Calculated properties

PBEsol on HSE06 geometries gives the As<sub>Si</sub>–C<sub>i</sub> pair in c-Si (charge 0, spin 1/2, about Cs symmetry, nucleus: Si with 1 C at 1.85 Å and 3 Si at 2.35 to 2.44 Å, 1.85 Å from the atom with the most spin) (remark: sensitive to the k-mesh) a net unpaired spin inside the atomic Voronoi polyhedron of 0.018 electrons.
r2SCAN on HSE06 geometries gives Cu on Si's site in 4H-SiC (P63mc) (4H polytype, charge -1, spin 1, on the hexagonal site of Si, about C3v symmetry, nucleus: C with 4 Si at 1.88 to 1.89 Å, 4.8 Å from the atom with the most spin, mean of 3 alike) (remark: not fully relaxed) a net unpaired spin inside the atomic Voronoi polyhedron of 0.016 electrons.
PBEsol on HSE06 geometries gives a V<sub>O</sub> center in monoclinic HfO<sub>2</sub> (P2<sub>1</sub>/c) (charge -2, spin 1, on the O site with 4 Hf at a mean 2.20 Å, about C1 symmetry, nucleus: Hf with 6 O at 2.06 to 2.28 Å, 3.86 Å from the atom with the most spin) (remark: the ground state is unsure) a net unpaired spin inside the atomic Voronoi polyhedron of 0.150 electrons.